DFT results

When the 36 Zn atoms in amorphous 5:1:6 indium-gallium-zinc oxide (defect-free, melt-quenched sample 5) is calculated with DFT-r2SCAN (remark: such values missed their lab check; a learned potential made the glass), the all-site mean magnitude of C_Q (eQV_zz/h) for ⁶⁷Zn is 21.8 MHz, the mean absolute value of C_Q (e²qQ/h) for ⁶⁷Zn in the 3 ZnO3 polyhedra is 53.0 MHz, the mean absolute value of C_Q (e²qQ/h) for ⁶⁷Zn in the 22 ZnO4 polyhedra is 20.1 MHz and the mean absolute value of C_Q (e²qQ/h) for ⁶⁷Zn in the 11 ZnO5 polyhedra is 16.8 MHz.